We ran r²SCAN on the (110) surface of VMoNi4 (C2/m) (9.8 Å film) and found that its work function is 4.47 eV. When a (0001) film of CrSn2 (about 10 Å thick, with Mo for the outermost Cr) is calculated with PBE, the work function is 4.22 eV. When the (111) facet of awaruite (FeNi3) (film thickness 8.0 Å) is calculated with WC, the work function is 4.93 eV. When the (110) B20 nickel monosilicide surface (P2_13, cubic) (film thickness 9.6 Å) is calculated with LDA, the work function is 4.94 eV. As measured, NiSi (Pnma) has a work function of 4.84 eV (approximate value). We ran PBE on the (010) Al3CuCoRu surface (Amm2, orthorhombic) (film thickness 4.1 Å) and found that its work function is 4.68 eV. When the (110) Al2CuRu surface (P4/mmm, tetragonal) (film thickness 4.3 Å) is calculated with LDA, the work function is 4.84 eV. We ran PBE on the (110) Al3CoPtIr surface (P4mm, tetragonal) (film thickness 4.1 Å) and found that its work function is 4.91 eV. We ran LDA on an atomically thin sheet of boron antimonide (BSb) (Fmm2, orthorhombic) (number of layers: 2) (remark: doubtful: the cell's symmetry or starting geometry may have kept it from a lower structure) and found that its work function is 4.57 eV. When the (11-20) NiCoSbI surface (P3m1, trigonal) (film thickness 5.9 Å) is calculated with PBEsol, the work function is 4.44 eV. We ran rSCAN on an atomically thin sheet of NbSTe (R3m, rhombohedral) (number of layers: 3) (remark: doubtful) and found that its work function is 5.06 eV. When the (100) surface of SrLaBi (I4/mmm) (7.3 Å film) is calculated with PBE, the work function is 2.84 eV. When the (001) MoW2Si6 surface (Immm, orthorhombic) (film thickness 4.8 Å) is calculated with PBE, the work function is 5.00 eV. When the (001) surface of C49 TiSi2 (Cmcm) (3.6 Å film) is calculated with PBE, the work function is 4.28 eV. As measured, TiSi2 (Fddd) has a work function of 3.95 eV. We ran PBEsol on the (11-20) VScNO surface (R3m, rhombohedral) (film thickness 9.0 Å) (remark: doubtful) and found that its work function is 2.80 eV. We ran LDA on the (001) Nb4GaSe8 surface (F-43m, cubic) (film thickness 5.2 Å) and found that its work function is 4.98 eV. When the (0001) SnMn3 surface (P6_3/mmc, hexagonal) (film thickness 8.6 Å) is calculated with LDA, the work function is 4.51 eV. We ran PBE on the (11-20) surface of HfZrCN (R3m) (9.8 Å film) and found that its work function is 3.19 eV. We ran PBE on the (11-20) NiFe2CrTi4 surface (R3m, rhombohedral) (film thickness 8.5 Å) (remark: doubtful) and found that its work function is 4.38 eV. We ran revPBE on the (110) rock-salt cadmium oxide surface (film thickness 10.0 Å) and found that its work function is 4.70 eV. We ran HSE03 on the (010) surface of CrTiHfN3 (Imm2) (4.3 Å film) (remark: doubtful: this k-mesh is coarse for a metal) and found that its work function is 2.79 eV. We ran PBE on the (010) surface of HfTi2N3 (Immm) (8.7 Å film) and found that its work function is 2.58 eV. When the (100) AlCuAg surface (Imm2, orthorhombic) (film thickness 4.5 Å) is calculated with LDA, the work function is 4.55 eV. When the (10-10) GaNiTi surface (P-62m, hexagonal) (film thickness 17.4 Å) is calculated with PBEsol, the work function is 4.32 eV. When a sheet of CoSnCl6 (R3) (1 layer) is calculated with rev-vdW-DF2, the work function is 6.52 eV.